formula & space group & system & functional & result \\
\hline
hexagonal Pd$_3$Ni$_3$Ge$_2$Si & P$\bar{6}$2m, no. 189 & (10$\bar{1}$0) surface, film thickness 5.4 Å & SevenNet-0 (machine-learned potential) & surface energy σ 1.32 J/m² \\
tetragonal ordered Ta$_{0.5}$Nb$_{0.5}$Sn$_2$ & I4/mcm, no. 140 & neutral Nb antisite on the Sn site, simulation box of 24 atoms & SCAN & density of electronic states g(E) within roughly 0.4 eV on either side of the Fermi level 0.561 states/eV per atom \\
monoclinic BaInTaO$_5$ & C2/c, no. 15 & neutral Ba vacancy, simulation box of 32 atoms & r2SCAN & calculated maximum gap around the Fermi energy 2.697 eV; calculated ε(lowest unoccupied) − ε(highest occupied) 0.808 eV \\
tetragonal Pd$_2$CuIn$_3$ & P4/mmm, no. 123 & - & HSEsol & density of electronic states g(E) within roughly 0.4 eV on either side of the Fermi level 0.235 states/eV per atom \\